Mg<sub>2</sub>GaPN<sub>4</sub> [Pc, no. 7] by r2SCAN meta-GGA -> formation energy -1.01 eV per atom
DySbTe<sub>2</sub>Se [R3m, no. 160] by r²SCAN+rVV10 -> formation energy -0.99 eV per atom
calcium neodymium niobium oxide Ca<sub>2</sub>NdNbO<sub>6</sub> [Pc, no. 7] by r2SCAN meta-GGA -> formation energy -3.35 eV per atom
Hf2TcGa2 [P4/mbm, #127] by r2SCAN meta-GGA -> formation energy -0.57 eV per atom
Rb2SnTeSe2 [C2/m] by HSE06+D3 -> formation energy -0.96 eV per atom
KLiS [P4/nmm] by r2SCAN meta-GGA -> formation energy -1.43 eV per atom
PtAl15W8O48 [C2] by HSE06 hybrid DFT -> formation energy -2.52 eV per atom
SbSeI [Pnma, no. 62] by r²SCAN+rVV10 -> formation energy -0.37 eV per atom [experiment: formation enthalpy = -22.3 kcal/mol (vapour pressure measurement)]
Zn2Ga [I4/mmm] by r²SCAN+rVV10 -> formation energy 0.06 eV per atom
La<sub>16</sub>FePd<sub>31</sub>B<sub>32</sub>C<sub>16</sub> [I-42m, no. 121] by GGA-PBEsol -> formation energy -0.55 eV per atom
Mg4CdTe5 [P3m1] by r²SCAN+rVV10 -> formation energy -0.93 eV per atom
calcium tantalum nitride CaTa<sub>11</sub>N<sub>12</sub> [R32, no. 155] by r2SCAN meta-GGA -> formation energy -1.22 eV per atom
BaMg<sub>6</sub>Ga<sub>2</sub> intermetallic [P4/mmm, no. 123] by r2SCAN meta-GGA -> formation energy -0.22 eV per atom
mercury cadmium sulfide Hg<sub>2</sub>CdS<sub>3</sub> [Cc, no. 9] by r²SCAN+rVV10 -> formation energy -0.39 eV per atom
Zn<sub>2</sub>GeS<sub>4</sub> [I-42m, no. 121] by r2SCAN meta-GGA -> formation energy -0.73 eV per atom
WCo<sub>3</sub> intermetallic [P-6m2, no. 187] by r2SCAN meta-GGA -> formation energy 0.30 eV per atom
AgBi<sub>24</sub>Sb<sub>7</sub>Se<sub>48</sub> [Cm, no. 8] by r²SCAN+rVV10 -> formation energy -0.36 eV per atom
vanadium silicide V<sub>3</sub>Si<sub>2</sub> [P4/mbm, no. 127] by GGA-PBEsol -> formation energy -0.55 eV per atom
sigma-Ni<sub>2</sub>P<sub>2</sub>O<sub>7</sub> by r²SCAN+U -> formation energy -2.10 eV per atom
zirconium niobium carbide ZrNb<sub>3</sub>C<sub>4</sub> [R-3m, no. 166] by GGA-PBEsol -> formation energy -0.70 eV per atom
urusovite CuAlO(AsO<sub>4</sub>) by r2SCAN meta-GGA -> formation energy -1.82 eV per atom
zinc tin bismuth arsenide Zn<sub>7</sub>Sn<sub>8</sub>BiAs<sub>16</sub> [P1, no. 1] by HSEsol -> formation energy -0.16 eV per atom
ordered CuIn<sub>0.5</sub>Al<sub>0.5</sub>Se<sub>2</sub> [I-4, no. 82] by HSE06 hybrid DFT -> formation energy -0.70 eV per atom
zirconium silicide Zr<sub>2</sub>Si [P-62m, no. 189] by r2SCAN meta-GGA -> formation energy -0.77 eV per atom [experiment: Zr2Si (I4/mcm): formation enthalpy = -208.36 kJ/mol (298 K)]
Mg15ZrSi16O48 [Cmm2] by r2SCAN meta-GGA -> formation energy -2.78 eV per atom
FeIn(BO<sub>3</sub>)<sub>2</sub> [R-3, no. 148] by r²SCAN+U -> formation energy -2.28 eV per atom
NiIn<sub>2</sub> intermetallic [I4/mmm, no. 139] by r2SCAN meta-GGA -> formation energy -0.19 eV per atom
Bi3TiNbO9 [P21] by r2SCAN meta-GGA -> formation energy -2.19 eV per atom
Be<sub>32</sub>TeSe<sub>31</sub> [P-43m, no. 215] by r2SCAN meta-GGA -> formation energy -0.92 eV per atom
manganese zinc carbide Mn<sub>3</sub>ZnC [Pm-3m, no. 221] by r2SCAN meta-GGA -> formation energy -0.12 eV per atom
strontium cobalt gallium oxide Sr<sub>3</sub>CoGaO<sub>6</sub> [R-3c, no. 167], no spin by r2SCAN meta-GGA -> formation energy -2.49 eV per atom
LN-type ZnSnO<sub>3</sub> by r²SCAN+rVV10 -> formation energy -1.81 eV per atom